{"compound": "LiMg6B2", "space_group": "P-6m2", "system": "spin-orbit: if heavy", "method": "anisotropic Eliashberg theory in r2SCAN", "anisotropic Eliashberg Tc (r2SCAN, with any spin-orbit correction) [K]": 54.3}
{"compound": "Y5In2O2", "space_group": "Imma", "method": "anisotropic Eliashberg theory in r2SCAN", "anisotropic Eliashberg Tc (r2SCAN, with any spin-orbit correction) [K]": 0.0}